Simulation summary

| Compound | Symmetry | System | Theory | Remark | Result |
|---|---|---|---|---|---|
| Ti2MnFeRh2Al2 | P-4m2 | neutral Rh vacancy (site 1 of 2), 32-atom cell | PBEsol | - | mean density of states in a window of roughly ±0.4 eV centred on E$_F$ 0.874 states/eV per atom; electron spin polarization in an energy window around E$_F$ -42.38 %; net spin magnetisation per cell 4.118 Bohr magnetons; largest local spin magnetic moment μ$_{spin}$ 1.116 Bohr magnetons |
| scandium platinum sulfide Sc$_6$PtS$_2$ | P$\bar{6}$2m, #189 | - | HSEsol | - | mean density of states in a window of roughly ±0.4 eV centred on E$_F$ 0.701 states/eV per atom |
| Sc3Pd2Ni | P4/mmm | neutral O interstitial, 24-atom cell | vdW-DF3-opt1 | - | mean density of states in a window of roughly ±0.4 eV centred on E$_F$ 0.664 states/eV per atom |
| Zn3InFeO6 | R3m | neutral O vacancy (site 5 of 6), 33-atom cell | PBEsol | not the ground state | mean density of states in a window of roughly ±0.4 eV centred on E$_F$ 0.259 states/eV per atom; electron spin polarization in an energy window around E$_F$ -64.95 %; net spin magnetisation per cell 8.151 Bohr magnetons; largest local spin magnetic moment μ$_{spin}$ 2.315 Bohr magnetons |
| Ag-In compound Ag$_3$In | C2/m, #12 | lead-on-indium substitution (Pb$_{In}$), 1 in 8 | HISS | - | mean density of states in a window of roughly ±0.4 eV centred on E$_F$ 0.258 states/eV per atom |
| tungsten ruthenium germanide WRu$_3$Ge$_4$ | R3, #146 | neutral germanium-on-tungsten antisite (Ge$_{W}$), 32-atom cell | HSE12s | - | mean density of states in a window of roughly ±0.4 eV centred on E$_F$ 0.374 states/eV per atom |
| tantalum tungsten molybdenum sulfide TaW$_2$MoS$_8$ | Cm, #8 | neutral sulfur vacancy (V$_{S}$) (site 4 of 8), 24-atom cell | mBEEF | - | mean density of states in a window of roughly ±0.4 eV centred on E$_F$ 0.186 states/eV per atom |
| La$_8$Ge$_5$Te | I$\bar{4}$, #82 | - | WC | - | mean density of states in a window of roughly ±0.4 eV centred on E$_F$ 0.729 states/eV per atom |
| Zr3NiAuCuAl3 | P3 | - | HSE06 | - | mean density of states in a window of roughly ±0.4 eV centred on E$_F$ 0.354 states/eV per atom |
| CuSbSnS$_4$ | Imma, #74 | mercury-on-antimony substitution (Hg$_{Sb}$), 1 in 4 | LDA | - | mean density of states in a window of roughly ±0.4 eV centred on E$_F$ 0.280 states/eV per atom |
| Ti-Ni-Cu compound TiNi$_2$Cu | Pmmn, #59 | niobium-on-titanium substitution (Nb$_{Ti}$), 1 in 8 | vdW-DF3-opt1 | - | mean density of states in a window of roughly ±0.4 eV centred on E$_F$ 0.559 states/eV per atom |
| strontium iridium cobalt silicide Sr$_2$IrCoSi$_2$ | P$\bar{4}$m2, #115 | iron-on-iridium substitution (Fe$_{Ir}$), 1 in 4 | PBEsol | - | mean density of states in a window of roughly ±0.4 eV centred on E$_F$ 0.584 states/eV per atom |
| InGe6Te8 | R-3 | - | HSE06 | - | mean density of states in a window of roughly ±0.4 eV centred on E$_F$ 0.295 states/eV per atom |
| YRh2NiB | P2/m | - | r2SCAN | - | mean density of states in a window of roughly ±0.4 eV centred on E$_F$ 0.134 states/eV per atom |
| La-Ir-Ni-Sn compound La$_3$IrNi$_2$Sn$_3$ | P31m, #157 | neutral tin vacancy (V$_{Sn}$), 27-atom cell | vdW-DF2 | - | mean density of states in a window of roughly ±0.4 eV centred on E$_F$ 0.601 states/eV per atom |
| Nb (niobium) | - | - | BLYP | - | mean density of states in a window of roughly ±0.4 eV centred on E$_F$ 1.484 states/eV per atom |
| ruthenium zinc gallium germanide Ru$_4$Zn$_2$GaGe | P4/mmm, #123 | neutral zinc vacancy (V$_{Zn}$) (site 1 of 2), 32-atom cell | HSE06 | - | mean density of states in a window of roughly ±0.4 eV centred on E$_F$ 0.873 states/eV per atom |
| Ta-Nb-Fe compound TaNb$_4$Fe | C2/m, #12 | - | r2SCAN | - | mean density of states in a window of roughly ±0.4 eV centred on E$_F$ 0.962 states/eV per atom; electron spin polarization in an energy window around E$_F$ -2.04 %; Hill-averaged shear modulus G$_H$ 44.35 GPa; VRH-averaged elastic modulus E 122.4 GPa; largest local spin magnetic moment μ$_{spin}$ 2.057 Bohr magnetons; alloy formation enthalpy from the C2/m parent compounds Ta$_5$Fe and Nb$_5$Fe 14.02 meV per atom |
| La$_4$PAsSb$_2$ | P2/m, #10 | sulfur-on-antimony substitution (S$_{Sb}$) (site 2 of 2), 1 in 8 | PBEsol | - | mean density of states in a window of roughly ±0.4 eV centred on E$_F$ 0.200 states/eV per atom |
| YLaSeS | R3m, #160 | scandium-on-yttrium substitution (Sc$_{Y}$), 1 in 7 | PBEsol | - | mean density of states in a window of roughly ±0.4 eV centred on E$_F$ 0.466 states/eV per atom |
| Zr-In-Ga compound Zr$_2$InGa$_2$ | P4/mbm, #127 | lead-on-gallium substitution (Pb$_{Ga}$), 1 in 12 | v2-sregTM | - | mean density of states in a window of roughly ±0.4 eV centred on E$_F$ 0.529 states/eV per atom |
| MgYAg6 | C2/m | Pb substituting for Ag (next to 8 Ag, 3 Mg and 1 Y), 4.17% Pb | LDA | - | mean density of states in a window of roughly ±0.4 eV centred on E$_F$ 0.369 states/eV per atom |
| tantalum ruthenium phosphide TaRuP | Pnma, #62 | - | TM | - | mean density of states in a window of roughly ±0.4 eV centred on E$_F$ 0.342 states/eV per atom |
| Nb-W-Al compound Nb$_6$WAl | Pm$\bar{3}$, #200 | - | HSE06 | - | mean density of states in a window of roughly ±0.4 eV centred on E$_F$ 0.625 states/eV per atom |